{"compound": "ScRhAl2", "space_group": "Cmcm", "method": "r2SCAN", "unscreened Drude plasma frequency ħω_p [eV]": 4.61, "lowest bare plasma energy over all polarisations [eV]": 4.39, "lowest plasmon energy ħω_pl [eV]": 15.74, "−ε′/ε″ (633 nm)": 0.25, "solar absorptance α_s (opaque) [%]": 40, "daylight transmission at 10 nm thickness [%]": 31}
{"compound": "Sr2Ca", "space_group": "I4/mmm", "method": "r2SCAN", "magnetization [T]": 0.041, "spin polarization at E_F [%]": -17}